Task: estimate the RPBE//rev-vdW-DF2 result for SiHCl3* → SiCl3* + H* on Br-precovered, Si-terminated TaSi2(10-12) (7.9 Br/nm²) (slab area 1.53 × 10⁻¹⁴ cm² per cell) (remark: the surface itself rearranges; the layer has a lower arrangement that the search missed; the barrier may be too high, as the path starts above the reactants' lowest state; the layer rearranges into a higher form than its reference, and a lower one may exist; may include a further rebuilding of the surface; the reactant is unbound in this method, so this means little).
Answer: energy barrier for the surface reaction from the adsorbed initial state 2.93 eV

Task: estimate the LAK on r2SCAN geometries result for an O atom (bonded to 4 In; 2.87 Å from the defect) at interstitial H (charge +1; as a hydroxyl; nearest metals In at 2.5 Å, In at 2.6 Å, In at 2.7 Å, In at 2.8 Å and In at 2.9 Å) in In2O3 in the amorphous phase (remark: such values missed their lab check; a learned potential made the glass).
Answer: C_Q(¹⁷O) -2.87 MHz

Q: What does ωB97M-V//ωB97X-D3(BJ) give for the reactant complex of the gas-phase ligand exchange Hf(N(CH3)2)4 + SiH2Cl2 → Hf(N(CH3)2)3Cl + SiH2ClN(CH3)2 (singlet spin state) (remark: not checked against measurements)?
A: The H_rel (298 K, separated reactants as zero) is -46.2 kJ/mol.

Q: What does harmonic transition-state theory on RPBE//rev-vdW-DF2 give for the reaction ScCp2Cl* → ScCp2* + Cl* on Al/Sc-terminated Al3Sc(111) precovered with 15.3 Al per nm² (slab area 2.03 × 10⁻¹⁴ cm² per cell) (remark: the surface itself rearranges; the layer rearranges into a higher form than its reference, and a lower one may exist; only an estimate, as no saddle converged; may be too fast, as any rise to the separated fragments isn't counted)?
A: The log10(k_f/s⁻¹) at 200 °C is 2.6, the log10(k_f/s⁻¹) at 300 °C is 4.3, the log10(k_f/s⁻¹) at 400 °C is 5.6 and the reactive sticking coefficient at 300 °C (log10) is -9.5.

Q: What does r2SCAN give for Re diffusion along the Σ = 5 symmetrical [001] tilt boundary on the (310) plane in body-centred cubic Mo (remark: this method missed its lab check)?
A: The E_m(Re_i) along [001], interstitial or interstitialcy is 0.78 eV and the E_m(Re_i) along [1-30], interstitial or interstitialcy is 0.87 eV.

Task: estimate the r2SCAN ΔSCF on r2SCAN+rVV10 geometries result for a surface O atom (bonded to H and Si, and to Si of the adsorbate; donating an H bond to O; 0.1 Å below the adsorbate-free surface's top heavy atom) beside intact adsorbed SiH2 on α-quartz SiO2(0001) with 9.7 geminal silanols per nm² (coverage 0.70 per nm²) (remark: its lab check passed, but had no case like this).
Answer: O 1s BE (vs. E_vac of the adsorbate-free surface, one-point calibration to experiment) 539.10 eV, O 1s relative binding energy (substrate line set to zero) 1.09 eV, O 1s core-level shift excluding final-state screening, relative to the same line of the substrate 1.10 eV and O 1s final-state shift vs. the substrate line -0.01 eV

Task: estimate the RPBE on rescaled r2SCAN geometries result for interstitial nitrogen in TiB2 (titanium diboride) (P6/mmm, no. 191) (additional low-lying site, N in 2-fold B coordination, offset by 1.10 Å from the nearest unrelaxed B position) (remark: not checked against measurements).
Answer: ΔE vs. r2SCAN ground-state site (N coordinated by 2 B, off-site host B), excl. ZPE 0.07 eV

Q: What does DD-PBE0 on HSE06 geometries give for a tantalum dopant on a silicon site in 4H-silicon carbide (4H polytype, charge 0, spin 1/2, on the quasi-cubic site of Si, about C1 symmetry, nucleus: Ta with 5 C at 2.02 to 2.92 Å, part of the defect and with the most spin) (remark: transition-metal guests' couplings missed their lab check; not fully relaxed; the orbital term is left out, and may be large; the isotropic part lacks core polarization)?
A: The anisotropic hf constant b(¹⁸¹Ta) (defined by A∥ = a + 2b) is -45.5 MHz.

Q: What does PBEsol give for monoclinic P21/c ZrO2 co-doped with Sr (6.25%) and Ta (12.5%) on the cation sublattice (fully relaxed Zr26Ta4Sr2O64 supercell, one special quasi-random structure) (remark: not checked against measurements)?
A: The min(a_pc, b_pc, c_pc) is 5.145 Å, the intermediate pseudocubic lattice constant is 5.221 Å and the longest pseudocubic lattice parameter is 5.292 Å.

Task: estimate the r2SCAN+rVV10 result for a rearranged OH-bearing amorphous Ta2O5 surface at an adsorbed HCl coverage of 1.6 nm⁻² (periodic surface cell, 1.27 nm² in area) (remark: one patch of a glass that a learned potential made; the starting surface has a lower form).
Answer: no. of broken back bonds (whole cell) 0

Q: What does LDA give for Hf0.5Zr0.5O2:Eu (12.5 cat%) in the monoclinic P21/c phase with compensating V_O on 3.12% of sites (fully relaxed Hf14Zr14Eu4O62 supercell, one special quasi-random structure) (remark: not checked against measurements)?
A: The energy relative to the polar o-phase (Pca2_1) is -11.7 meV per formula unit.

Q: What does PBEsol give for the band of the symmetric Ru-Si stretch of SiH bonded to three Ru (one mode per cell) at the reacting site before the step SiH3* → SiH2* + H* (earlier: SiH4 dissociates at its bond to H) on clean Ru(0001) (computational cell 1.0 nm² in area) (remark: other bonds also changed, which the equation doesn't show)?
A: The mean length of the bonds involved in the stretch is 2.353 Å.

Q: What does RPBE on r2SCAN geometries give for an extra Sn atom in amorphous Ru80P20 (relaxed from the largest voids, mean over sites) (remark: the same calculation in r2SCAN missed its lab check; a learned potential made the glass; single hops understate the barrier to diffusion)?
A: The minimum migration energy for one hop is 1.69 eV.

Task: estimate the PBEsol ΔSCF on r2SCAN+rVV10 geometries result for a C atom (bonded to H, C and N; one of 2 alike) of intact adsorbed pyridine on bare Si(111), with adatoms and rest atoms (2×2) (coverage 0.65 per nm²) (remark: not checked against measurements; the real surface's full reconstruction is left out; less sure, as electrons probably drifted into a level that the hole pulls down).
Answer: C 1s CLS vs. C bound to H, N and another C in gas-phase C5H5N -1.73 eV

Q: What does r2SCAN on HSE06 geometries give for a zinc–vacancy defect pair (Zn_Sn–V_O) in cassiterite (stannic oxide) (charge +1, spin 1/2, about Cs symmetry, nucleus: Sn with 6 O at 1.99 to 2.17 Å, 2.17 Å from the atom with the most spin)?
A: The Voronoi spin population of the atom is -0.007 electrons.

Q: What does r2SCAN give for O_i defect in amorphous In-Ga-Zn oxide, cation ratio In:Ga:Zn = 3:1:1 (Fermi energy at E_C, chemical potential set by ½O2) (remark: a learned potential made the glass; not checked against measurements, and a related check on crystals missed)?
A: The standard deviation of the defect formation energy across sites (q = 0) is 0.24 eV.

Q: What does HSE06 give for Sc on Ga's site next to a vacancy of Ga in wurtzite GaN (P63mc) (charge 0, spin 3/2, about Cs symmetry, nucleus: Ga with 4 N at 1.92 to 1.95 Å, 1.92 Å from the atom with the most spin, mean of 2 alike)?
A: The ⁶⁹Ga quadrupole coupling constant is 10.2 MHz, the quadrupolar asymmetry parameter η_Q is 0.21, the Voronoi spin population of the atom is -0.005 electrons, the local s-channel spin population (PAW-sphere projection) is -0.006 electrons, the p-orbital spin population in the atom's PAW sphere is -0.011 electrons and the atomic d spin population ρ_d (PAW sphere) is 0.009 electrons.

Task: estimate the HSE06 result for a technetium dopant on a gallium site in zinc-blende gallium(III) phosphide (minimum-energy configuration at every charge state) (remark: not checked against measurements).
Answer: triply degenerate eigenvalue of the elastic dipole tensor (q = 0, > 0 for dilatation of the crystal) -1.5 eV

Q: What does RPBE on r2SCAN geometries give for Ga migration by the vacancy mechanism in IrSi (Pnma) (on Si's site, paired with a vacancy of Si, axes b < a < c) (remark: not checked against measurements)?
A: The solute–vacancy binding energy (positive = attractive) is 0.15 eV.

Q: What does HSE06 give for Al_Si near the interface of the Si3N4-capped polar faces of Al0.25Ga0.75N (2.6 Å inside a-Si3N4, from interface 1, the metal face (0001) of Al0.25Ga0.75N against Si3N4, at a 4-fold N-coordinated site) (remark: one site in one model; the defect moves or rebonds away from this site; this method missed its lab check)?
A: The A_iso(14N) of the atom with the highest spin population, q = +2 is 29.4 MHz.

Task: estimate the r2SCAN+rVV10 result for the band of the symmetric Ru-C stretch of CH bonded to two C and Ru (one mode per cell) at the reacting site after the step RuCp2 → Ru(C5H5)* + C5H5* on clean Ir(111) (computational cell 1.0 nm² in area) (remark: the product may have lower forms).
Answer: mean length of the bonds involved in the stretch 2.235 Å and bond-parallel Cartesian force constant k_∥ between the two bonded atoms 4.1 eV/Å²

Q: What does optB88-vdW//rev-vdW-DF2 give for Al(CH3)2Cl* dissociation to Al(CH3)2* + Cl* on the (110) face of Al-terminated Al3Ti carrying 3.6 CH3CH(CH3)O per nm² (slab area 1.4 × 10⁻¹⁴ cm² per cell) (remark: the same calculation in rev-vdW-DF2 missed its lab check on clean surfaces' barriers; the saddle has no imaginary mode on a rigid slab; the layer rearranges into a higher form than its reference, and a lower one may exist; it binds differently on the clean surface; the clean surface's value is doubtful)?
A: The ΔE_a,app (covered − clean), with gas-phase reference states is 0.43 eV.

Q: What does r2SCAN give for a carbon–silicon defect pair (C_Ge–Si_Ge) in diamond-cubic germanium (at the measured lattice, charge 0, C3v symmetry, atom: the defect's C, with 1 Si and 3 Ge as neighbours)?
A: The Einstein frequency along the stiffest axis (all other atoms fixed) is 538 cm-1, the second-highest vibrational wavenumber from the single-atom partial Hessian (all other atoms frozen) is 476 cm-1 and the lowest vibrational wavenumber from the single-atom partial Hessian (all other atoms frozen) is 475 cm-1.

Task: estimate the transition-state theory on RPBE with PBEsol's prefactor result for a Rh adatom on Pd(111) (remark: the same calculation in r2SCAN+rVV10 missed its lab check on barriers; the slab's magnetism may be an artefact; only a scale, as the barrier is under 3 kT).
Answer: single-path hopping rate in the most favourable direction at 100 °C 1.3e+11 s⁻¹, single-path hopping rate in the most favourable direction at 250 °C 2.9e+11 s⁻¹ and single-path hopping rate in the most favourable direction at 400 °C 4.7e+11 s⁻¹

Q: What does HSE06 give for Ga on Zr's site next to Nb on Zr's site in monoclinic ZrO2 (P21/c) (charge -1, spin 1/2, about C1 symmetry, nucleus: Zr with 7 O at 2.06 to 2.27 Å, 3.43 Å from the atom with the most spin) (remark: not checked against measurements)?
A: The e²qQ/h (⁹¹Zr) is -23.3 MHz and the quadrupolar asymmetry parameter η_Q is 0.12.

Q: What does r2SCAN give for an O atom (bonded to 4 In; 3.39 Å from the defect) at interstitial H (charge -1; as H on metal; nearest metals In at 1.8 Å, In at 2.1 Å, In at 2.8 Å, Ga at 3.1 Å and In at 3.2 Å) in a-In–Ga–Zn–O with cation ratio In:Ga:Zn = 2:1:1 (remark: not checked against measurements; a learned potential made the glass; usually not the lowest form at this charge; without the cell's charged background, about 0.2 eV higher per unit of positive charge; with the core hole its sign may differ)?
A: The O 1s binding energy shift in the initial-state approximation, relative to the O mean in the pristine film is 0.30 eV and the O 1s binding energy shift in the initial-state approximation, relative to the same atom without the defect is 0.09 eV.

Task: estimate the HSE06 on r2SCAN geometries result for an O atom (bonded to 4 In; 2.70 Å from the defect) at an O vacancy (charge 0; the missing O was bonded to 2 In and 2 Zn; nearest metals In at 1.6 Å, Zn at 1.9 Å, In at 2.2 Å, Zn at 2.7 Å and In at 3.8 Å) in amorphous oxide of In and Zn in the atomic ratio 5:1 (remark: such values missed their lab check; a learned potential made the glass; it may ionize in a larger cell).
Answer: C_Q(¹⁷O) 2.10 MHz

Q: What does HSE06 give for missing O atom with 2 F atoms added, near the boundary of amorphous Al2O3 on amorphous SiO2 (within non-crystalline SiO2, 1.7 Å from interface no. 1) (remark: one site in one model; its depth differs with its charge)?
A: The total spin moment in charge state +2 is 0.00 μB.

Task: estimate the RPBE result for Re (rhenium) (P6_3/mmc, no. 194) (sheared along [-12-10] on (10-10), cell otherwise free to relax) (remark: not checked against measurements; in r2SCAN the structure is unstable, or nearly so, even before it's strained; earlier instabilities weren't tested).
Answer: γ_eng at τ_peak 17.5 %

Task: estimate the HSE06 result for Ca on Al's site next to Hf on Al's site in wurtzite AlN (P63mc) (charge -1, spin 1/2, about C1 symmetry, nucleus: Al with 4 N at 1.84 to 1.93 Å, 3.07 Å from the atom with the most spin) (remark: the isotropic part lacks core polarization).
Answer: isotropic ²⁷Al HFCC -4.58 MHz and ²⁷Al anisotropic hyperfine constant b (A∥ = a + 2b) 6.45 MHz

Q: What does r2SCAN+rVV10//rev-vdW-DF2 give for the reaction C6H6* → cyclo[CCHCHCHCHCH]* + H* on Si-terminated Mo5Si3(110) (remark: the same calculation in rev-vdW-DF2 missed its lab check)?
A: The energy barrier for the surface reaction from the adsorbed initial state is 0.77 eV and the transition-state energy referenced to the vapor-phase reactant is 0.15 eV.

Q: What does HSE06 ΔSCF on r2SCAN+rVV10 geometries give for a Mo atom (in a molecule with no bond to the surface; bonded to 6 C) of intact adsorbed Mo(CO)6 on amorphous InGaZnO4 with a surface OH density of 6.9 nm⁻² (adsorbate coverage of 0.86 per nm²) (remark: not checked against measurements; one small patch, and a learned potential made the glass; the surface is metastable, as it has a lower form; less sure for a transition metal in a compound)?
A: The Mo 3d5/2 binding energy shift referenced to Mo bonded to 6 C in gaseous molybdenum hexacarbonyl is -1.13 eV.